Formula  Case  Functional  Remark  Result
wurtzite AlN with 8.33% B and 8.33% La on the cation sublattice  stress-free, one quasi-random Al40B4La4N48 cell  r2SCAN+rVV10  -  Bader charge of Al (average) 2.49 e; Bader charge of B (average) 2.22 e; Bader charge of La (average) 1.80 e; Bader charge of N (average) -2.41 e
wurtzite Al0.75Sc0.25N with In on 4.17% of the cation sites  stress-free, one quasi-random Al34Sc12In2N48 cell  r2SCAN+rVV10  -  Bader charge of Al (average) 2.49 e; Bader charge of Sc (average) 1.89 e; Bader charge of In (average) 1.53 e; Bader charge of N (average) -2.30 e
beryllium- and oxygen-doped cubic rocksalt AlN (8.33% of cation sites and 8.33% of anion sites, respectively)  stress-free, one quasi-random Al44Be4N44O4 cell  r2SCAN+rVV10  -  Bader charge of Al (average) 2.55 e; Bader charge of Be (average) 1.75 e; Bader charge of N (average) -2.55 e; Bader charge of O (average) -1.78 e
wurtzite AlN with 16.7% Ca and 16.7% Hf on the cation sublattice  (0001) film at +3% biaxial strain, one quasi-random Al32Ca8Hf8N48 cell  r2SCAN+rVV10  -  Bader charge of Al (average) 2.48 e; Bader charge of Ca (average) 1.44 e; Bader charge of Hf (average) 2.32 e; Bader charge of N (average) -2.28 e
rs-AlN doped with 12.5% O (anion-site basis) and containing 4.17% compensating cation vacancies (cation-site basis)  stress-free, Al46N42O6 cell  r2SCAN+rVV10  -  Bader charge of Al (average) 2.55 e; Bader charge of N (average) -2.54 e; Bader charge of O (average) -1.77 e
AlN with 8.33% cation-site Dy doping in the layered-hexagonal (h-BN-type) phase, layers held planar  stress-free, one quasi-random Al44Dy4N48 cell  r2SCAN+rVV10  -  Bader charge of Al (average) 2.52 e; Bader charge of Dy (average) 1.86 e; Bader charge of N (average) -2.46 e
Al-doped, O-deficient tetragonal ZrO2 (P42/nmc) with Al on 6.25% of cation sites and compensating vacancies on 1.56% of O sites  clamped to the polar phase's (001) plane at 0% biaxial strain, in its own lowest orientation, one quasi-random Zr30Al2O63 cell  r2SCAN+rVV10  -  Bader charge of Al (average) 2.59 e; Bader charge of Zr (average) 2.69 e; Bader charge of O (average) -1.36 e
wurtzite AlN containing 16.7 at.% scandium relative to total cations  (0001) film at -3% biaxial strain, one quasi-random Al40Sc8N48 cell  r2SCAN+rVV10  -  Bader charge of Al (average) 2.50 e; Bader charge of Sc (average) 1.87 e; Bader charge of N (average) -2.39 e
wurtzite AlN with 16.7% Zn and 16.7% Hf on the cation sublattice  (0001) film at +3% biaxial strain, one quasi-random Al32Zn8Hf8N48 cell  r2SCAN+rVV10  -  Bader charge of Al (average) 2.49 e; Bader charge of Zn (average) 1.09 e; Bader charge of Hf (average) 2.35 e; Bader charge of N (average) -2.24 e
layered hexagonal (held flat) AlN with Sc on 8.33% of the cation sites  clamped to the wurtzite phase's (0001) plane at -3% biaxial strain, one quasi-random Al44Sc4N48 cell  r2SCAN+rVV10  -  Bader charge of Al (average) 2.52 e; Bader charge of Sc (average) 1.83 e; Bader charge of N (average) -2.47 e
wurtzite AlN containing 29.2 at.% scandium relative to total cations  stress-free, one quasi-random Al34Sc14N48 cell  r2SCAN+rVV10  -  Bader charge of Al (average) 2.49 e; Bader charge of Sc (average) 1.88 e; Bader charge of N (average) -2.32 e
rock salt Al0.67Sc0.33N with Y on 4.17% of the cation sites  stress-free, one quasi-random Al30Sc16Y2N48 cell  r2SCAN+rVV10  -  Bader charge of Al (average) 2.52 e; Bader charge of Sc (average) 1.89 e; Bader charge of Y (average) 1.96 e; Bader charge of N (average) -2.29 e
zinc blende Al0.67Sc0.33N with Lu on 8.33% of the cation sites  stress-free, one quasi-random Al28Sc16Lu4N48 cell  r2SCAN+rVV10  -  Bader charge of Al (average) 2.48 e; Bader charge of Sc (average) 1.86 e; Bader charge of Lu (average) 1.90 e; Bader charge of N (average) -2.23 e
monoclinic P21/c Hf0.5Zr0.5O2 co-doped with Al (6.25%) and Ta (6.25%) on the cation sublattice  stress-free, one quasi-random Hf14Zr14Al2Ta2O64 cell  r2SCAN+rVV10  -  Bader charge of Al (average) 2.60 e; Bader charge of Hf (average) 2.72 e; Bader charge of Zr (average) 2.68 e; Bader charge of Ta (average) 3.04 e; Bader charge of O (average) -1.36 e
tetragonal (P42/nmc) HfO2 with Al on 6.25% of the cation sites and Ta on 6.25% of the cation sites  clamped to the polar phase's (001) plane at 0% biaxial strain, in its own lowest orientation, one quasi-random Hf28Al2Ta2O64 cell  r2SCAN+rVV10  the tetragonal cell is distorted, and is tetragonal only on average  Bader charge of Al (average) 2.59 e; Bader charge of Hf (average) 2.73 e; Bader charge of Ta (average) 3.04 e; Bader charge of O (average) -1.37 e
Al-doped, O-deficient tetragonal Hf0.5Zr0.5O2 (P42/nmc) with Al on 6.25% of cation sites and compensating vacancies on 1.56% of O sites  clamped to the polar phase's (111) plane at -2% biaxial strain, in its own lowest orientation, one quasi-random Hf15Zr15Al2O63 cell  r2SCAN+rVV10  the tetragonal cell is distorted, and is tetragonal only on average  Bader charge of Al (average) 2.59 e; Bader charge of Hf (average) 2.72 e; Bader charge of Zr (average) 2.69 e; Bader charge of O (average) -1.37 e
layered hexagonal (held flat) AlN with Y on 25% of the cation sites  stress-free, one quasi-random Al36Y12N48 cell  r2SCAN+rVV10  -  Bader charge of Al (average) 2.50 e; Bader charge of Y (average) 1.96 e; Bader charge of N (average) -2.36 e
wurtzite Al0.67Sc0.33N with P on 8.33% of the anion sites  stress-free, one quasi-random Al32Sc16P4N44 cell  r2SCAN+rVV10  -  Bader charge of Al (average) 2.48 e; Bader charge of Sc (average) 1.87 e; Bader charge of N (average) -2.29 e; Bader charge of P (average) -2.06 e
B1-phase AlN with Ca occupying 16.7% and Ti occupying 16.7% of cation sites  stress-free, one quasi-random Al32Ca8Ti8N48 cell  r2SCAN+rVV10  -  Bader charge of Al (average) 2.52 e; Bader charge of Ti (average) 2.06 e; Bader charge of Ca (average) 1.38 e; Bader charge of N (average) -2.25 e
NaCl-type AlN with Sc substituting 50% of the cations  stress-free, one quasi-random Al24Sc24N48 cell  r2SCAN+rVV10  -  Bader charge of Al (average) 2.52 e; Bader charge of Sc (average) 1.89 e; Bader charge of N (average) -2.20 e
Al0.67Sc0.33N with 16.7% cation-site La doping in the layered-hexagonal (h-BN-type) phase, layers held planar  clamped to the wurtzite phase's (0001) plane at +3% biaxial strain, one quasi-random Al24Sc16La8N48 cell  r2SCAN+rVV10  -  Bader charge of Al (average) 2.48 e; Bader charge of Sc (average) 1.87 e; Bader charge of La (average) 1.78 e; Bader charge of N (average) -2.16 e
wurtzite AlN with Li on 2.08% of the cation sites and Ti on 4.17% of the cation sites  stress-free, one quasi-random Al45Ti2LiN48 cell  r2SCAN+rVV10  -  Bader charge of Al (average) 2.50 e; Bader charge of Ti (average) 2.05 e; Bader charge of Li (average) 0.87 e; Bader charge of N (average) -2.45 e
Al,Nb co-doped antipolar orthorhombic Pbca Hf0.5Zr0.5O2 with 12.5% Al and 12.5% Nb on the cation sites  stress-free, one quasi-random Hf12Zr12Al4Nb4O64 cell  r2SCAN+rVV10  -  Bader charge of Al (average) 2.60 e; Bader charge of Hf (average) 2.73 e; Bader charge of Zr (average) 2.69 e; Bader charge of Nb (average) 2.87 e; Bader charge of O (average) -1.36 e
La-doped zinc-blende AlN (8.33% of cations replaced)  stress-free, one quasi-random Al44La4N48 cell  r2SCAN+rVV10  -  Bader charge of Al (average) 2.48 e; Bader charge of La (average) 1.79 e; Bader charge of N (average) -2.43 e